{"compound": "clean Si(100) with a buckled-dimer p(2×2) reconstruction", "system": "reaction Si2Cl6 → SiCl3* + SiCl3* (dissociative adsorption; SiCl3 = trichlorosilyl), A_cell = 1.18 nm²", "method": "HSE06-D3(BJ)//r2SCAN+rVV10", "remark": "its k-points omit Γ, so the gap may be too wide", "computed band gap of the thin slab before the reaction step (surface states included) [eV]": 0.80, "E_HOMO (slab, vs. vacuum, before reaction) [eV]": -5.51, "energy of the slab's lowest unoccupied state relative to the vacuum level before reaction [eV]": -4.71, "computed HOMO–LUMO gap of the thin slab after reaction (including surface states, any gaseous by-product removed) [eV]": 1.00, "highest occupied orbital energy E_HOMO of the reacted slab (vacuum level at zero, any gaseous product desorbed) [eV]": -5.58, "post-reaction slab LUMO (vs. vacuum, any volatile product removed) [eV]": -4.59}
{"compound": "(101) surface of α-cristobalite SiO₂ with 4.9 Q³ silanols per nm²", "system": "reaction O-H* + ZrBr4 → O-ZrBr3* + HBr (first ligand exchange), A_cell = 1.63 nm²", "method": "HSE06-D3(BJ)//r2SCAN+rVV10", "computed band gap of the thin slab before the reaction step (surface states included) [eV]": 7.75, "E_HOMO (slab, vs. vacuum, before reaction) [eV]": -9.19, "energy of the slab's lowest unoccupied state relative to the vacuum level before reaction [eV]": -1.44, "computed HOMO–LUMO gap of the thin slab after reaction (including surface states, any gaseous by-product removed) [eV]": 4.84, "highest occupied orbital energy E_HOMO of the reacted slab (vacuum level at zero, any gaseous product desorbed) [eV]": -8.17, "post-reaction slab LUMO (vs. vacuum, any volatile product removed) [eV]": -3.33}
{"compound": "amorphous Si₃N₄ with NH₂ and NH surface densities of 4.3 and 4.3 nm⁻²", "system": "etch step (*N)SiF3 + HF(g) + NH3(g) → *NH + NH3(g) + SiF4(g) (HF breaking the last Si-N back bond, with NH3 as the proton's relay; once the site has reacted with 2 HF), scission of the 1.68 Å bond at the Si with starting bonds Si-F 1.57, 1.58, 1.59 Å and Si-N 1.68 Å, in-plane cell area 1.16 nm²", "method": "HSE06-D3(BJ)//r2SCAN+rVV10", "remark": "its edge-sharing tetrahedra may be unusually reactive; one patch of a glass that a learned potential made; one site of one small amorphous model; the reference surface relaxed to a lower form; the surface is metastable, as it has a lower form", "computed HOMO–LUMO gap of the thin slab after the step (including surface states, any gaseous product removed) [eV]": 4.64, "highest occupied orbital energy ε_HOMO of the slab relative to E_vac (post-step, any volatile product removed) [eV]": -5.45, "E_LUMO of the reacted slab (E_vac = 0, any gas product removed) [eV]": -0.81}